amorphous InGaZnO4 of low density (5.53 g/cm³), In atom (neighbours O at 2.02, 2.07, 2.12, 2.13 and 2.64 Å; nearest metal Zn at 3.03 Å; 2.85 Å from the defect) at interstitial H (charge +1; as a hydroxyl; nearest metals Ga at 2.3 Å, Ga at 2.3 Å, Zn at 2.5 Å, In at 2.9 Å and In at 3.0 Å) by r2SCAN (remark: such values missed their lab check, which had only other elements; a learned potential made the glass; includes a lasting rearrangement of the glass) => C_Q(¹¹⁵In) -305 MHz, quadrupolar asymmetry 0.25
slab model of the antipolar orthorhombic Pbca Hf0.5Zr0.5O2 (011) surface (free-standing, 5 cation layers), hkl relative to a 10.0 Å × 5.2 Å × 5.1 Å cell, alternating Hf and Zr cation planes, unpassivated by r2SCAN+rVV10 (remark: not checked against measurements; it may have no barrier to the lower form; only metastable) => effective coordination number in cation layer 1, counted from the surface with the higher vacuum level 4.6, effective coordination number in cation layer 2, counted from the surface with the higher vacuum level 6.4, effective coordination number in cation layer 3, counted from the surface with the higher vacuum level 7.1, effective coordination number in cation layer 4, counted from the surface with the higher vacuum level 6.4, effective coordination number in cation layer 5, counted from the surface with the higher vacuum level 4.7
formation of CH3COOH and Si(OH)2(GeH3)2 from CH3C(O)OOH and SiH(OH)(GeH3)2 in aqueous solution, 1 M undissociated species in pure water, implicit solvent only by LC-ωPBE-D3(BJ)/SMD//B3LYP-D4 (remark: checked against only a few measurements) => ΔG_rxn at 25 °C -438.2 kJ mol⁻¹
pristine rhodium (111) substrate, Al atom (in C2H6Al; bonded to 2 C, and to 3 Rh of the surface) of reacted AlHMe2 (split into C2H6Al (on Rh) and H (on Rh)), surface coverage 1.01 nm⁻² by r2SCAN+rVV10 (remark: other products may be lower) => minimum Al–C bond length 1.94 angstrom, d_max(Al–C) 2.34 angstrom, length of the shortest bond from aluminum to surface rhodium 2.43 angstrom, max. Al-Rh bond length (adsorbate-substrate) 2.49 angstrom, vertical offset Δz from the highest non-H atom of the pre-adsorption surface 2.0 angstrom
substitutional Cl at the O site in amorphous Ga2O3, mean over sites, Fermi level at the conduction band minimum, against ½Cl2 and ½O2 by HSE06 (relaxed in HSE06) (remark: a learned potential made the glass; not checked against measurements) => E_f (q = +1) 3.66 eV, E_f (q = -1) 3.49 eV
cubic Al3Sc in Pm-3m, No. 221, point defect S_i, most stable configuration, 5 Al neighboring S, off-lattice host Al, S chemical potential from H2S (reactant) and H2 (product) by r2SCAN (remark: not checked against measurements) => E_sol (no ZPE) 2.29 eV, E_sol (with ZPE) 2.20 eV
wurtzite ZnO with Ca on 25% of the cation sites, (0001) film at +1% biaxial strain, one quasi-random Zn36Ca12O48 cell, single domain by LDA (remark: the same calculation in r2SCAN+rVV10 missed its lab check) => substrate-clamped piezoelectric constant d33,f in the out-of-plane direction 14.29 pm/V
α-quartz SiO2 in P3221, C on O's site next to interstitial H, net spin 1 μB at charge 0 and 0 μB at charge -1 by HSE06 (remark: such barriers missed their lab check, and real ones can be far lower) => classical barrier to electron trapping by the defect in charge state 0, from configuration-coordinate curves 0.54 eV, Marcus activation energy for electron capture by the defect in charge state 0 0.47 eV
gas-phase reaction TeH(NEt2) → Te + HNEt2 by r2SCAN-D4//PBE0-D3(BJ) (remark: not checked against measurements; the products need a change of spin) => Δ‡H at 298 K (one step) 118.8 kJ mol⁻¹
the gas-phase ion-pair formation e⁻ + SiMe3Br → SiMe3⁺ + Br⁻ + e⁻ by PBE0-D3(BJ)//ωB97X-D3(BJ) (remark: not checked against measurements) => thermodynamic threshold (T = 0 K) 7.23 eV
W in place of Ga with additional H near the interface of amorphous SiO2 atop amorphous InGaZnO4 in model 2, at a depth of 2.5 Å in amorphous InGaZnO4 from interface 1 by TASK (remark: one site in one model; shallow levels aren't counted; the passivant doesn't stay bonded at the defect; includes a wider rearrangement of the stack; its depth differs with its charge) => stable charge state at the VBM of amorphous InGaZnO4 4 e, equilibrium charge state at E_F = E_C in a-InGaZnO4 0.00 e
gaseous TeH(SMe), name: hydrido(methanethiolato)tellurium by ωB97M-V//ωB97X-D3(BJ) => Te(5p) character of the attached electron's orbital at the anion's equilibrium geometry 53 %, S(3p) character of the attached electron's orbital at the anion's equilibrium geometry 40 %, root-mean-square (RMS) radius of the orbital occupied by the extra electron in the geometry-optimized anion 2.4 angstrom